DFT results

fergusonite LuNbO4 (C2/c), Pt substituting for Lu, 1 in 4
functional: mBEEF
remark: doubtful
calculated largest eigenvalue gap in the neighborhood of the Fermi level: 0.923 eV